{"compound": "cubic Sc-Zn compound ScZn2", "space_group": "Fd-3m, no. 227", "method": "GGA-PBEsol", "density of states within about 0.4 eV of the Fermi level [states/eV per atom]": 0.880, "shear modulus (Hill average) [GPa]": 51.76, "Young's modulus (Hill average) [GPa]": 130.9, "Drude plasma energy (mean over directions) [eV]": 4.200, "resistivity times mean free path, ρλ (mean over directions) [10⁻¹⁶ Ω m²]": 10.89, "energy relative to the P6/mmm structure [meV/atom]": 17.07}